DFT results

According to DFT (r2SCAN), Rh (space group Fm-3m) (in tension along [110], other stresses relaxed) has a transverse strain along [001] at 1% tensile strain of -0.4 %, a transverse strain along [001] at 2.5% tensile strain of -1.0 %, a transverse strain along [001] at 5% tensile strain of -2.0 %, a transverse strain along [001] at 7.5% tensile strain of -3.3 %, a transverse strain along [001] at 8.8% tensile strain of -3.9 % and a transverse strain along [001] at 10% tensile strain of -4.6 %. At the r²SCAN-D4//ωB97X-D3(BJ) level, the gas-phase dissociative ionization e⁻ + Mo(CO)3(PMe3) → Mo(CO)3 + PMe3⁺ + 2 e⁻ (remark: not checked against measurements) shows a 0 K thermochemical threshold energy of 9.31 eV. At the DFT (r2SCAN) level, an In atom (neighbours O at 2.17, 2.19, 2.21, 2.29, 2.29 and 2.34 Å; nearest metal Ga at 3.18 Å; 2.3 Å from the defect) at an O vacancy holding one H (charge 0; as H on metal; the missing O was bonded to 1 In, 2 Ga and 1 Zn; nearest metals Ga at 1.8 Å, Zn at 2.1 Å, In at 2.3 Å, Ga at 2.5 Å and Ga at 3.5 Å) in amorphous In-Ga-Zn oxide (In:Ga:Zn = 1:4:1) (remark: a learned potential made the glass; it may ionize in a larger cell; this form is never the stable one in HSE06) shows a l = 0 component of the spin population in the atom's PAW augmentation sphere of 0.009 electrons, a p spin population ρ_p inside the atom's PAW sphere of 0.002 electrons and a local d spin magnetization in the PAW sphere of 0.000 electrons. At the ωB97M-V//ωB97X-D3(BJ) level, the gas-phase dissociation SnCl2(AsH3) → SnCl2 + AsH3 (remark: not checked against measurements) shows a ΔE_diss(0 K) of 0.31 eV. According to HISS + one-dimensional multiphonon theory with HSE06 coupling, a pair made of a Ga-for-Si substitution and H in an interstitial position in α-quartz SiO2 (space group P3221) (net spin 1 μB at charge -1 and 0 μB at charge -2, in a metastable form at charge -1) (remark: one charge is never the lowest (negative U); the pair isn't bound at some charges; one vibration describes it poorly; the repulsion is overstated; depends on where the coupling is taken; such values missed their lab check badly, and real capture can be far faster) has a direct multiphonon-emission cross section for conduction-band electron capture at room temperature, q = -1 of 8.9e-18 cm². According to DFT (r2SCAN), Fd-3m diamond doped to a level of 2.8×10²¹/cm³ by replacing 1.56% of its C with N (periodic array of neutral dopants, at the undoped r2SCAN lattice, site symmetry 3m, no spin-orbit coupling) (remark: not checked against measurements; one dopant per cell can't show mixed charge states) has a free-carrier-to-dopant ratio n_free/N_dop (carriers in host bands) of 0.00. According to r²SCAN on r²SCAN+rVV10 geometries, a surface O atom (bonded to 2 Hf, and to C of the adsorbate; level with the adsorbate-free surface's top heavy atom) beside intact adsorbed Mo(CO)6 on clean m-HfO2(-111) (coverage 0.76 per nm²) has a net Bader charge of the oxygen atom in the ground state of -1.30 e and a Q_Bader of O (final state, incl. core-hole charge) of -0.78 e. According to DFT (r2SCAN), wurtzite Al0.83Sc0.17N with Ga on 8.33% of the cation sites (stress-free, one quasi-random Al36Sc8Ga4N48 cell, uniform polarization reversal through the layered hexagonal structure) (remark: the same calculation in r2SCAN+rVV10 missed its lab check; real films switch at far lower fields) has an E_c,int from the path's maximum slope, forward direction of 24.4 MV/cm and an E_c,int from the path's maximum slope, backward direction of 24.2 MV/cm. According to RPBE ΔSCF on r²SCAN+rVV10 geometries, a surface Co atom (bonded to 9 Co, and to Al of the adsorbate; level with the adsorbate-free surface's top heavy atom; one of 3 alike) beside reacted AlMe2Cl (split into CH3Al (on Co), CH3 (on Co) and Cl (on Co)) on bare (0001)-oriented cobalt surface (coverage 1.19 per nm²) (remark: its lab check passed, but had no case like this; its calibration, in a metal, may not carry over; other products may be lower; about the mean of a spin-split line) has a Co 2p3/2 core-level binding energy (CLBE, Fermi-level reference, aligned to one measured peak) of 778.16 eV. At the DFT (PBEsol) level, monoclinic (P21/c) Hf0.5Zr0.5O2 with Mg on 6.25% of the cation sites and compensating vacancies on 3.12% of the O sites (stress-free, one quasi-random Hf15Zr15Mg2O62 cell) (remark: not checked against measurements) shows an ε_∞ (mean) of 4.96. According to rev-vdW-DF2 on r²SCAN+rVV10 geometries, one Re atom on a free-standing 1H-MoS2 monolayer with an S tetravacancy, two adjacent sites vacant in both the top and bottom faces (remark: the same calculation in r2SCAN+rVV10 missed its lab check; a second code binds it more weakly) has an E_sheet + E_free atom − E_sheet+atom at the most stable site of 6.01 eV and an energy of the transition state for crossing the sheet, with the free atom as zero of -4.15 eV. At the HSE06 ΔSCF on r²SCAN geometries level, a pair made of a Ge-for-Al substitution and a vacant O site in alpha-Al2O3 (charge -1, atom: O with 3 Al at 1.78 to 1.89 Å and 1 Ge at 2.14 Å, 2.1 Å from the defect) (remark: such values missed their lab check) shows an O 1s core-electron binding energy shift (ΔCEBE) relative to the pristine lattice of -1.51 eV. According to rev-vdW-DF2//r²SCAN+rVV10, initially bare MgO(100), after replacing 5.7 O per nm² by 2 Cl each (1.41 nm² cell) (remark: a rebuilt layer, which a real surface needn't reach) has an E_vac(modified) − E_vac(unmodified), each relative to the potential deep in the slab of 1.80 eV. According to hybrid DFT (HSE06), Zr2CS MAX phase (space group P63/mmc) (r2SCAN structure) has a product of bulk resistivity and electron mean free path for current along a, with constant mean free path of 24.4 ×10⁻¹⁶ Ω m², a (ρ₀λ)_c, constant mean free path of 49.8 ×10⁻¹⁶ Ω m² and a resistivity times electron mean free path (same λ for all states, from the directional mean of the conductivity) of 29.4 ×10⁻¹⁶ Ω m². At the ωB97M-V//ωB97X-D3(BJ) level, the gas-phase dissociation InCl(OiPr)⁺ → InCl + OiPr⁺ (rearranged) (remark: not checked against measurements; the ion is at best metastable) shows a dissociation energy at 0 K of -0.78 eV. According to transition-state theory on r²SCAN+rVV10, the reaction Cl* + BuSH → SBu* + HCl (BuSH = butanethiol) on β-Si3N4(0001) with Cl and NH coverages of 6.0 and 6.0 nm⁻² (1.50 nm² cell, gas at 10 Pa) (remark: this method missed its lab check on sticking probabilities) has a log10 of net reaction events per site per second at 150 °C, disregarding competing reactions of -20.7, a log10 of net reaction events per site per second at 250 °C, disregarding competing reactions of -17.0, a log10 of net reaction events per site per second at 350 °C, disregarding competing reactions of -14.5 and a log10 of net reaction events per site per second at 450 °C, disregarding competing reactions of -12.7. According to hybrid DFT (HSE06), a Sb-for-Cd substitution in wurtzite CdS (space group P63mc) (remark: a further charge may be stable) has a lowest stable charge state q of 0.00 e. According to r²SCAN+rVV10, polar orthorhombic (Pca21) Hf0.5Zr0.5O2 with La on 12.5% of the cation sites and Nb on 12.5% of the cation sites (stress-free, one quasi-random Hf12Zr12La4Nb4O64 cell, uniform polarization reversal with oxygen crossing the cation planes, through Pbcm) has a volume per cation site at the transition state of 34.21 Å³ and a computed VBM–CBM gap (at the transition state) of 3.34 eV. According to r²SCAN on r²SCAN+rVV10 geometries, a C atom (bonded to O and Mo, and to 3 Mo of the surface) of intact adsorbed Mo(CO)6 on Mo(110)-(2×1) with 0.5 ML of O in threefold hollow sites (coverage 0.89 per nm²) (remark: at best metastable, as a reacted form is lower) has a net Bader charge of the carbon atom in the ground state of 0.07 e, a Q_Bader of C (final state, incl. core-hole charge) of -0.54 e and a core-hole-induced increase in the adsorbate's Bader electron count (overestimates CT) of 1.11. According to HSE06 ΔSCF on r²SCAN+rVV10 geometries, a Mg atom (bonded to 10 C, and to O of the surface) of intact adsorbed MgCp2 on Si(100)-(2×1) with every dimer capped by one OH and one H, the OH groups aligned on one side of the row (coverage 0.85 per nm²) (remark: not checked against measurements) has a core-level Mg 2p3/2 binding-energy shift (relative to Mg bonded to 10 C in gaseous MgCp2) of -1.24 eV. At the HSE06 on r²SCAN geometries level, a Zn atom (neighbours O at 1.90, 2.05 and 2.07 Å; H at 1.74 Å; nearest metal Zn at 2.83 Å; 1.74 Å from the defect) at an O vacancy holding one H (charge 0; as H on metal; the missing O was bonded to 1 In, 1 Ga and 1 Zn; nearest metals Ga at 1.9 Å, In at 2.0 Å, Zn at 2.3 Å, In at 2.8 Å and Ga at 3.0 Å) in In-Ga-Zn oxide (amorphous, 3:2:1 metal atomic ratio) (remark: not checked against measurements; a learned potential made the glass; it may ionize in a larger cell; the isotropic part lacks core polarization; this form is never the stable one in HSE06) shows an isotropic value of the ⁶⁷Zn hyperfine A tensor of 35.5 MHz, a smallest-magnitude principal value of the ⁶⁷Zn hyperfine tensor of 33.7 MHz, an intermediate-magnitude principal value of the ⁶⁷Zn hyperfine tensor of 34.1 MHz and a ⁶⁷Zn hyperfine coupling A_zz (largest-magnitude principal value) of 38.6 MHz. According to HSE06 on r²SCAN geometries, an In atom (bonded to 4 O; to 5 O without the defect; 2.44 Å from the defect) at an O vacancy (charge +2; the missing O was bonded to 2 In, 1 Ga and 1 Zn; nearest metals Ga at 2.1 Å, Zn at 2.4 Å, In at 2.4 Å, In at 2.6 Å and Ga at 3.2 Å) in In-Ga-Zn oxide (amorphous, 2:1:2 metal atomic ratio) (remark: such values missed their lab check, which had only other elements; a learned potential made the glass) has a ¹¹⁵In NMR quadrupolar coupling parameter C_Q of -287 MHz. According to hybrid DFT (HSE06), SrZnSb2 (strontium zinc antimonide) (space group Pnma) (r2SCAN structure, axes b < c < a) (remark: without dispersion, so weakly bound layers or chains may lie too far apart; its Fermi surface is small, so slight doping could change this greatly) has a G/A (ballistic) across (001) of 0.0178 ×10¹⁵ S/m², a G/A (ballistic) across (100) of 0.0158 ×10¹⁵ S/m², a G/A (ballistic) across (010) of 0.0181 ×10¹⁵ S/m², a G/A (ballistic) across (110) of 0.0180 ×10¹⁵ S/m², a G/A (ballistic) across (101) of 0.0177 ×10¹⁵ S/m² and a G/A (ballistic) across (011) of 0.0185 ×10¹⁵ S/m². At the r²SCAN-D4//ωB97X-D3(BJ) level, the gas-phase protolysis Ir(acac)(cod) + CH3OH → Ir(CH3O)(cod) + Hacac (Hacac: acetylacetone (enol), acac: acetylacetonate, cod: 1,5-cyclooctadiene) (remark: the same calculation in ωB97M-V missed its lab check on transition metals' reaction enthalpies) shows a reaction enthalpy ΔH_r (298 K) of 142.4 kJ mol⁻¹. According to PBEsol ΔSCF on r²SCAN+rVV10 geometries, a surface Ti atom (bonded to 8 Si, and to S of the adsorbate; level with the adsorbate-free surface's top heavy atom) beside intact adsorbed H2S on bare C54-phase TiSi2(001) (coverage 0.64 per nm²) (remark: its lab check passed, but had no case like this; the thin slab distorts; the surface is metastable, as it has a lower form; its calibration, in a metal, may not carry over; at best metastable, as a reacted form is lower) has a Ti 2p3/2 core-level binding energy (CLBE, Fermi-level reference, aligned to one measured peak) of 453.82 eV. At the RPBE//rev-vdW-DF2 level, SiHCl3* dissociation to SiHCl2* + Cl* on Si-terminated PtSi(011) (cell axes ordered b < a < c) (remark: the saddle is mainly another motion than the bond's breaking) shows an apparent activation energy relative to the gas-phase reactant of 0.92 eV. According to ωB97X-D3(BJ), gaseous SeMe(SiH3)⁺ (doublet, cation of: methyl(silyl)selenium) has a zero-point energy of 1.706 eV. At the r²SCAN+rVV10 level, the reaction [C6H6N]* + TaCl5 → Cl* + [C6H6N]TaCl4 at a full inhibitor layer of aniline (bound by aniline → C6H6N* + ½ H2; 5.4 per nm²), less one molecule per cell, on Cu (111), bare (1.48 nm² cell) (remark: an unconfirmed saddle) shows a d(Ta–N) of the reacting pair at the TS of 3.02 Å, a d(Ta–Cl) of the reacting pair at the TS of 2.38 Å and a d(Cl–Cu) of the reacting pair at the TS of 3.26 Å. According to DFT (PBEsol), Gd-doped wurtzite AlN with Gd on 25% of cation sites (stress-free, one quasi-random Al36Gd12N48 cell, uniform polarization reversal through the layered hexagonal structure) (remark: the same calculation in r2SCAN+rVV10 missed its lab check; real films switch at far lower fields) has an E_c,int from the path's maximum slope, forward direction of 25.8 MV/cm and an E_c,int from the path's maximum slope, backward direction of 23.7 MV/cm. At the r²SCAN+rVV10 level, Y:Hf0.5Zr0.5O2 in the antipolar Pbca phase, 6.25 cation% Y, with compensating V_O on 1.56% of O sites (clamped to the polar phase's (111) plane at -3% biaxial strain, in its own lowest orientation, one quasi-random Hf15Zr15Y2O63 cell) (remark: not checked against measurements) shows an energy referenced to the polar Pca21 film of -13.0 meV per formula unit. According to ωB97M-V//ωB97X-D3(BJ), the gas-phase dissociation SnH2Ph⁻ → SnHPh + H⁻ (remark: not checked against measurements) has a dissociation energy at 0 K of 3.15 eV. At the r²SCAN+rVV10 level, an anti-aligned SnSe2 bilayer with a lateral offset midway between those of AbC AcB and AbC BaC stacking (sites lettered from the bottom, anions in capitals) (remark: not checked against measurements) shows an energy measured from that of the AbC AcB stacking sequence of 19.60 meV per unit cell and an interlayer spacing d (between the facing atomic planes) of 3.248 Å.